DFT results

Q: What does ωB97X-D3(BJ) give for gaseous SiCl2(OH2)⁻ (doublet, in loosely held pieces, anion of: aquadichlorosilicon)?
A: The charge on the Si atom from Hirshfeld population analysis (HPA) is -0.25 e, the Hirshfeld charge q(Cl) per atom is -0.31 e, the Hirshfeld atomic spin population of silicon is 0.83 and the spin population (Hirshfeld) of each chlorine atom is 0.08.

Q: What does ωB97X-D3(BJ) give for gaseous SiCl(NMe2) (name: chloro(dimethylamido)silicon)?
A: The charge on the Si atom from Hirshfeld population analysis (HPA) is 0.22 e, the charge on the Cl atom from Hirshfeld population analysis (HPA) is -0.17 e and the net Hirshfeld charge on the dimethylamide ligand is -0.05 e.